[DLPNO-CCSD(T)/CBS//B3LYP-D4 plus ωB97M-V/SMD solvation] aqueous-phase reaction of HF, aided by H3O⁺, with the silicon nitride model compound SiF3-N(SiH3)2 to break the Si–N bond, associative route in 1 M pre-associated etchant with 3 extra explicit solvent waters (remark: this method missed its lab check): Gibbs energy of the reactant complex relative to the separated reactants (25 °C) = 34.8 kJ/mol, Gibbs energy of the first transition state relative to the separated reactants (Si-F forms and H transfer, 25 °C) = 53.8 kJ/mol, Gibbs energy of the first intermediate relative to the separated reactants (adduct, 25 °C) = 35.4 kJ/mol, Gibbs energy of the second transition state relative to the separated reactants (H transfer, 25 °C) = 44.5 kJ/mol, Gibbs energy of the second intermediate relative to the separated reactants (adduct, 25 °C) = 0.5 kJ/mol, Gibbs energy of the third transition state relative to the separated reactants (Si-N breaks, 25 °C) = 7.8 kJ/mol
[LC-ωPBE-D3(BJ)/SMD//B3LYP-D4] wet-etch step in which aqueous OH⁻ cleaves the Si-Si bond of SiH2-SiH2 in the SiH2(SiH2)3 ring representing amorphous silicon, extra explicit H2O: 3, etchant: 1 mol/L, pathway: direct, no adduct (remark: this method missed its lab check): Gibbs energy of the reactant complex relative to the separated reactants (25 °C) = 35.6 kJ/mol, Gibbs energy of the first transition state relative to the separated reactants (Si-O forms and Si-Si breaks, 25 °C) = 58.4 kJ/mol, Gibbs energy of the intermediate relative to the separated reactants (with the bond broken and a new group on the center, 25 °C) = -5.9 kJ/mol, Gibbs energy of the second transition state relative to the separated reactants (H transfer, 25 °C) = 4.1 kJ/mol, Gibbs energy of the product complex relative to the separated reactants (25 °C) = -115.4 kJ/mol